DFT results

crystal, method, remark, breaking B-Cl bond distance at the TS [Å], net adsorbate charge at the transition state from Bader analysis [e], ZPE difference between transition state and initial state [eV]
bond scission of adsorbed BHCl that gives BH* and Cl* on nickel (111), rev-vdW-DF2, the saddle has no imaginary mode on a rigid slab, 1.95, -0.22, -0.01